First-principles data

## LaBi2 (space group Cmce)
r2SCAN+rVV10 results
net spin moment: 0.00 μB per atom

## Co3BeSi4 (space group R-3m)
r²SCAN results
net spin moment: 0.00 μB per atom

## LiCu3Re6Te3Se6S2 (space group R-3c)
r²SCAN results
net spin moment: 0.00 μB per atom

## ZrSn2O6 (space group P-31m)
r²SCAN results
net spin moment: 0.00 μB per atom

## PbCu2SiTe4 (space group P3_121)
r²SCAN results
net spin moment: 0.00 μB per atom

## Li5Si2B12 (space group P-1)
r²SCAN results
net spin moment: 0.00 μB per atom

## InTaSe2 (space group P6_3/mmc)
r²SCAN results
net spin moment: 0.00 μB per atom

## HfSbTe (space group P4/nmm)
r2SCAN+D4 results
net spin moment: 0.00 μB per atom

## ordered inverse spinel magnesium indium oxide (space group P4_122)
HSEsol results
net spin moment: 0.00 μB per atom

## Tm2ReAl3 (space group P6_3/mmc)
r²SCAN results
remark: 4f moments left out
net spin moment: 0.00 μB per atom

## BePO2N (space group P21)
r²SCAN results
net spin moment: 0.00 μB per atom

## NaCa2C6S2 (space group P2_1/m)
r²SCAN results
net spin moment: 0.00 μB per atom

## ZnBeGe2N4 (space group I-4)
r²SCAN results
net spin moment: 0.00 μB per atom

## yttrium borate (space group P2_12_12_1)
HSE06+D3 results
net spin moment: 0.00 μB per atom

## Ra4Ba4PtHf7O24 (space group P3m1)
r2SCAN+rVV10 results
net spin moment: 0.00 μB per atom

## HfTa2Nb5 (space group R3m)
r²SCAN results
net spin moment: 0.00 μB per atom

## CsMoBr4 (space group R3m)
r²SCAN results
net spin moment: 0.00 μB per atom

## CsYZnSe3 (space group Cmcm)
r2SCAN+rVV10 results
net spin moment: 0.00 μB per atom

## MoCrAlB2 (space group Cmcm)
r²SCAN results
net spin moment: 0.00 μB per atom

## LiIn4Se5 (space group I4/m)
r²SCAN results
net spin moment: 0.00 μB per atom

## BaLaScZrO6 (space group Pc)
r²SCAN results
net spin moment: 0.00 μB per atom

## ZnBeSi2N4 (space group I-4)
HSE06 results
net spin moment: 0.00 μB per atom

## Nb4NiGe (space group I422)
r²SCAN results
net spin moment: 0.00 μB per atom

## sodium metavanadate (space group R-3)
r2SCAN+rVV10 results
net spin moment: 0.00 μB per atom

## CdAu2SnO4 (space group P2/m)
r2SCAN+rVV10 results
net spin moment: 0.00 μB per atom

## NaCl-type scandium bismuthide
r²SCAN results
net spin moment: 0.00 μB per atom

## NaGaSn3 (space group Pnma)
HSE06+D3 results
net spin moment: 0.00 μB per atom

## zirconium carbosulfide MAX phase
r²SCAN results
net spin moment: 0.00 μB per atom

## ScZrTc4 (space group P-3m1)
r²SCAN results
net spin moment: 0.00 μB per atom

## HfTi2Cu (space group P4/mmm)
r²SCAN results
net spin moment: 0.00 μB per atom

## Na3Li2BaNbNiAs4 (space group P1)
r²SCAN results
net spin moment: 0.00 μB per atom

## molybdenum mononitride (space group P6_3/mmc)
r²SCAN results
net spin moment: 0.00 μB per atom